Computed values

Calculations on MoO2Br2 adsorbed on a full inhibitor layer of (dimethylamino)trimethylsilane (bound by SiMe3(NMe2) → SiC5H14N* + ½ H2; 2.0 per nm²) on bare Mo(110) surface (1.54 nm² supercell) with transition-state theory on rev-vdW-DF2//r2SCAN+rVV10 (remark: not checked against measurements; the inhibitors move aside, over an unknown barrier; with estimated vibrations) yield an activation energy of non-dissociative desorption at 400 °C (Arrhenius) of 4.28 eV, a log10 k_des (k_des in s⁻¹) for desorption of the intact molecule at 250 °C of -23.0, a log10 k_des (k_des in s⁻¹) for desorption of the intact molecule at 400 °C of -13.8 and a log10 k_des (k_des in s⁻¹) for desorption of the intact molecule at 550 °C of -8.0. Calculations on tricarbonyl(cycloheptatriene)molybdenum adsorbed on a full inhibitor layer of aniline (bound by aniline + OH* → C6H6N* + H2O; 4.5 per nm²), less one molecule per cell, on amorphous Al2O3 with 7.2 OH per nm² (1.11 nm² cell) with transition-state theory on r2SCAN+rVV10 (remark: not checked against measurements; one patch of a glass that a learned potential made; the slab has a lower form; with estimated vibrations) yield an activation energy of non-dissociative desorption at 250 °C (Arrhenius) of 0.60 eV, a log10 of the prefactor of molecular desorption in s⁻¹ at 250 °C of 17.9, a log10 k_des (k_des in s⁻¹) for desorption of the intact molecule at 150 °C of 10.7, a log10 k_des (k_des in s⁻¹) for desorption of the intact molecule at 250 °C of 12.1 and a log10 k_des (k_des in s⁻¹) for desorption of the intact molecule at 350 °C of 13.1. With transition-state theory on rev-vdW-DF2//r2SCAN+rVV10, we obtain for diethyl disulfide adsorbed on bare Ru(0001) surface (1.01 nm² supercell) (remark: this method missed its lab check on desorption) an activation energy of non-dissociative desorption at 250 °C (Arrhenius) of 0.63 eV, a log10 k_des (k_des in s⁻¹) for desorption of the intact molecule at 150 °C of 9.2, a log10 k_des (k_des in s⁻¹) for desorption of the intact molecule at 250 °C of 10.7, a log10 k_des (k_des in s⁻¹) for desorption of the intact molecule at 350 °C of 11.6 and a log10 k_des (k_des in s⁻¹) for desorption of the intact molecule at 450 °C of 12.3. With transition-state theory on optB88-vdW//r2SCAN+rVV10, we obtain for MoCl5 adsorbed on a full inhibitor layer of ethanol (bound by EtOH + OH* → C2H5O* + H2O; 3.4 per nm²) on amorphous SiO2 surface with an OH density of 4.1 nm⁻² (1.45 nm² supercell) (remark: not checked against measurements; one patch of a glass that a learned potential made; the slab has a lower form; with estimated vibrations) an activation energy of non-dissociative desorption at 400 °C (Arrhenius) of 0.71 eV, a log10 k_des (k_des in s⁻¹) for desorption of the intact molecule at 250 °C of 9.7, a log10 k_des (k_des in s⁻¹) for desorption of the intact molecule at 400 °C of 11.2 and a log10 k_des (k_des in s⁻¹) for desorption of the intact molecule at 550 °C of 12.2. Calculations on MoCl5 adsorbed on a full inhibitor layer of trimethylamine (bound by NMe3 → C3H8N* + ½ H2; 3.4 per nm²), less one molecule per cell, on bare W(110) surface (1.48 nm² supercell) with transition-state theory on optB88-vdW//r2SCAN+rVV10 (remark: not checked against measurements; with estimated vibrations) yield an activation energy of non-dissociative desorption at 400 °C (Arrhenius) of 4.04 eV, a log10 k_des (k_des in s⁻¹) for desorption of the intact molecule at 250 °C of -20.3, a log10 k_des (k_des in s⁻¹) for desorption of the intact molecule at 400 °C of -11.6 and a log10 k_des (k_des in s⁻¹) for desorption of the intact molecule at 550 °C of -6.1. Calculations on acetylacetone (enol) adsorbed on amorphous HfO2 surface with an OH density of 6.7 nm⁻² (1.19 nm² supercell) with transition-state theory on ωB97M-V//r2SCAN+rVV10 (remark: not checked against measurements; one patch of a glass that a learned potential made) yield an activation energy of non-dissociative desorption at 250 °C (Arrhenius) of 1.39 eV, a log10 k_des (k_des in s⁻¹) for desorption of the intact molecule at 150 °C of 1.4, a log10 k_des (k_des in s⁻¹) for desorption of the intact molecule at 250 °C of 4.6, a log10 k_des (k_des in s⁻¹) for desorption of the intact molecule at 350 °C of 6.7 and a log10 k_des (k_des in s⁻¹) for desorption of the intact molecule at 450 °C of 8.2. Calculations on tetrakis(dimethylamido)hafnium adsorbed on a full inhibitor layer of acetylacetone (enol) (bound by Hacac → C5H7O2* + ½ H2; 2.7 per nm²) on bare Cu(111) surface (1.48 nm² supercell) with transition-state theory on rev-vdW-DF2//r2SCAN+rVV10 (remark: not checked against measurements; includes a rearrangement of the surface; the inhibitors move aside, over an unknown barrier; with estimated vibrations) yield an activation energy of non-dissociative desorption at 250 °C (Arrhenius) of 1.04 eV, a log10 k_des (k_des in s⁻¹) for desorption of the intact molecule at 150 °C of 9.8 and a log10 k_des (k_des in s⁻¹) for desorption of the intact molecule at 250 °C of 12.2. Calculations on trichloro(cyclopentadienyl)hafnium adsorbed on amorphous Si3N4 with 4.3 NH2 and 4.3 NH per 100 Å² of surface (1.16 nm² supercell) with transition-state theory on r2SCAN+rVV10 (remark: not checked against measurements; one patch of a glass that a learned potential made; the slab has a lower form) yield an activation energy of non-dissociative desorption at 250 °C (Arrhenius) of 1.35 eV, a log10 of the prefactor of molecular desorption in s⁻¹ at 250 °C of 19.7, a log10 k_des (k_des in s⁻¹) for desorption of the intact molecule at 150 °C of 3.7, a log10 k_des (k_des in s⁻¹) for desorption of the intact molecule at 250 °C of 6.7, a log10 k_des (k_des in s⁻¹) for desorption of the intact molecule at 350 °C of 8.8 and a log10 k_des (k_des in s⁻¹) for desorption of the intact molecule at 450 °C of 10.3. Calculations on C6H6 adsorbed on TiN(100) (clean surface) (1.16 nm² supercell) with transition-state theory on optB88-vdW//r2SCAN+rVV10 (remark: not checked against measurements) yield an activation energy of non-dissociative desorption at 250 °C (Arrhenius) of 0.68 eV, a log10 k_des (k_des in s⁻¹) for desorption of the intact molecule at 150 °C of 7.2, a log10 k_des (k_des in s⁻¹) for desorption of the intact molecule at 250 °C of 8.8, a log10 k_des (k_des in s⁻¹) for desorption of the intact molecule at 350 °C of 9.8 and a log10 k_des (k_des in s⁻¹) for desorption of the intact molecule at 450 °C of 10.5. Calculations on bis(ethylcyclopentadienyl)ruthenium adsorbed on a full inhibitor layer of bis(dimethylamino)dimethylsilane (bound by SiMe2(NMe2)2 + 2 H* → SiC4H13N* + C2H7N; 2.0 per nm²), less one molecule per cell, on amorphous WO3 slab with a surface OH density of 4.1 per nm², modeling the native oxide on tungsten (1.46 nm² supercell) with transition-state theory on r2SCAN+rVV10 (remark: not checked against measurements; one patch of a glass that a learned potential made; with estimated vibrations) yield an activation energy of non-dissociative desorption at 250 °C (Arrhenius) of 0.98 eV, a log10 of the prefactor of molecular desorption in s⁻¹ at 250 °C of 18.2, a log10 k_des (k_des in s⁻¹) for desorption of the intact molecule at 150 °C of 6.6, a log10 k_des (k_des in s⁻¹) for desorption of the intact molecule at 250 °C of 8.8 and a log10 k_des (k_des in s⁻¹) for desorption of the intact molecule at 350 °C of 10.3. Calculations on tricarbonyl(trimethylenemethane)ruthenium adsorbed on a full inhibitor layer of ethanol (bound by EtOH + OH* → C2H5O* + H2O; 4.7 per nm²), less one molecule per cell, on amorphous Ta2O5 surface with an OH density of 4.7 nm⁻² (1.27 nm² supercell) with transition-state theory on r2SCAN+rVV10 (remark: not checked against measurements; one patch of a glass that a learned potential made; the slab has a lower form; with estimated vibrations) yield an activation energy of non-dissociative desorption at 250 °C (Arrhenius) of 0.54 eV, a log10 of the prefactor of molecular desorption in s⁻¹ at 250 °C of 17.6, a log10 k_des (k_des in s⁻¹) for desorption of the intact molecule at 150 °C of 11.1 and a log10 k_des (k_des in s⁻¹) for desorption of the intact molecule at 250 °C of 12.4. Calculations on RuO4 adsorbed on amorphous Si2N2O slab bearing NH2 (1.7 nm⁻²), OH (3.4 nm⁻²) and NH (3.4 nm⁻²) (1.18 nm² supercell) with transition-state theory on HSE06-D3(BJ)//r2SCAN+rVV10 (remark: not checked against measurements; an electron probably moves on adsorption; one patch of a glass that a learned potential made; the slab has a lower form) yield an activation energy of non-dissociative desorption at 250 °C (Arrhenius) of 0.44 eV, a log10 k_des (k_des in s⁻¹) for desorption of the intact molecule at 150 °C of 10.0, a log10 k_des (k_des in s⁻¹) for desorption of the intact molecule at 250 °C of 11.0, a log10 k_des (k_des in s⁻¹) for desorption of the intact molecule at 350 °C of 11.7 and a log10 k_des (k_des in s⁻¹) for desorption of the intact molecule at 450 °C of 12.2. Calculations on methoxo(methyl)bis(methylcyclopentadienyl)hafnium adsorbed on hydroxylated monoclinic ZrO2(-111), with 4.5 bridging OH per nm² (1.33 nm² cell) with transition-state theory on optB88-vdW//r2SCAN+rVV10 (remark: not checked against measurements; includes a rearrangement of the surface) yield an activation energy of non-dissociative desorption at 250 °C (Arrhenius) of 1.48 eV, a log10 k_des (k_des in s⁻¹) for desorption of the intact molecule at 150 °C of 4.0, a log10 k_des (k_des in s⁻¹) for desorption of the intact molecule at 250 °C of 7.3, a log10 k_des (k_des in s⁻¹) for desorption of the intact molecule at 350 °C of 9.6 and a log10 k_des (k_des in s⁻¹) for desorption of the intact molecule at 450 °C of 11.2. Calculations on tetrakis(dimethylamido)hafnium adsorbed on a full inhibitor layer of bis(dimethylamino)dimethylsilane (bound by SiMe2(NMe2)2 + H* → SiC4H12N* + C2H7N; 2.0 per nm²), less one molecule per cell, on amorphous TiO2 surface with an OH density of 4.1 nm⁻² (1.46 nm² supercell) with transition-state theory on HSE06-D3(BJ)//r2SCAN+rVV10 (remark: not checked against measurements; one patch of a glass that a learned potential made; with estimated vibrations) yield an activation energy of non-dissociative desorption at 250 °C (Arrhenius) of 1.92 eV, a log10 k_des (k_des in s⁻¹) for desorption of the intact molecule at 150 °C of 0.1, a log10 k_des (k_des in s⁻¹) for desorption of the intact molecule at 250 °C of 4.5 and a log10 k_des (k_des in s⁻¹) for desorption of the intact molecule at 350 °C of 7.4.